First-principles data

## Y2Fe2CSn2 (space group C2/m, no. 12), Ru_Fe, 1-in-8 replacement
PBEsol results
density of states within about 0.4 eV of the Fermi level: 0.604 states/eV per atom

## (11-20)-oriented MgPbSSe surface (space group P-6m2, no. 187), film thickness 4.0 Å
LDA results
remark: doubtful: it includes the strain energy of another functional's geometry
surface energy: 0.40 J/m²

## Y3Au2Zn, (110) thin film, slab thickness of about 13 Å
r2SCAN results
work function: 3.45 eV

## (10-10)-oriented Mo2C surface (space group P-31m, no. 162), film thickness 18.0 Å
r2SCAN results
density of states within about 0.2 eV of the Fermi level: 0.699 states/eV per atom

## TiNi2Al5 (space group P2/m, no. 10), Ga_Al (site 3 of 4), 1-in-20 replacement
HISS results
density of states within about 0.4 eV of the Fermi level: 0.375 states/eV per atom

## Ga3Al4BN8 (space group Cm), Pb substituting for Ga (site 2 of 2), 1 in 12
PBEsol results
net spin moment of the cell: 0.993 μB
largest spin moment on one atom: 0.194 μB

## (100)-oriented BiMnO3 surface (space group Pnma, no. 62), film thickness 5.6 Å
HISS results
net magnetic moment: 0.80 μB per atom

## Sc3ZrCo8 (space group R3m, no. 160), neutral v_Sc (next to 12 Co, 3 Sc and 1 Zr), 36-atom supercell, elemental reference states
PBEsol results
formation energy: 2.91 eV